Simulation summary

| formula | symmetry | case | theory | remark | formation enthalpy [eV] |
|---|---|---|---|---|---|
| monoclinic Al2S3 | Cc | point defect V_Al^× (site 2 of 2), 30-atom cell, S-rich | GGA-PBEsol | doubtful: it includes the strain energy of another functional's geometry | 2.30 |